{"compound": "L21 Fe2GaTi", "system": "double counting: fixed, kelvin: 600", "method": "r2SCAN+DMFT at 600 K with a fixed double counting", "share of the density of states projected onto magnetic ions at the poorer gap edge in dynamical mean-field theory (0 if there is no gap or a wide band sets it) [%]": 0.00}
{"compound": "GeIn4Sb2Te (101) surface", "space_group": "I-42m, #121", "method": "r2SCAN+rVV10", "surface energy σ [J/m²]": 0.6}
{"compound": "rubidium tetraperoxotantalate", "space_group": "I-42m, #121", "method": "DFT-PBEsol", "modulus of rigidity (G) [GPa]": 14, "Young's modulus [GPa]": 37}
{"compound": "Co4FeGa (310) surface", "space_group": "C2/m, #12", "method": "DFT-r2SCAN", "E_vac − EF [eV]": 4.8}
{"compound": "AlB", "space_group": "R3m, #160", "method": "DFT-r2SCAN", "signed spin polarisation of the current (majority +, minority −) [%]": 0.00, "ωp,min over all directions [eV]": 7.98, "free-carrier plasma frequency along the direction where it is highest [eV]": 9.28, "resistivity–mean free path product [10⁻¹⁶ Ω m²]": 9.6, "ρλ along the best axis [10⁻¹⁶ Ω m²]": 8.0, "product of bulk resistivity and mean free path along the least favourable axis [10⁻¹⁶ Ω m²]": 10.7}
{"compound": "CN3Zr4", "space_group": "R-3m, #166", "method": "linear response in r2SCAN", "electron-phonon coupling strength": 0.674}
{"compound": "AgIn3Sb2Te2", "space_group": "P-4m2", "method": "r2SCAN+rVV10, harmonic", "r2SCAN frequency of the softest cell-doubling mode (imaginary shown as negative) [1/cm]": 20, "r2SCAN maximum zone-center phonon frequency without the nonanalytic correction [1/cm]": 184, "min. optical phonon freq. at Γ (DFT-r2SCAN, neg. if imag.) [1/cm]": 26, "average phonon frequency (r2SCAN) [1/cm]": 110, "E_ZPE (r2SCAN) [meV per atom]": 20.4, "upper-to-lower edge frequency ratio of the lowest phonon band gap (r2SCAN, 1 if no gap)": 1}
{"compound": "rhombohedral BiAlO3", "space_group": "R3c", "method": "r2SCAN+rVV10", "theoretical electronic band gap [eV]": 3.4}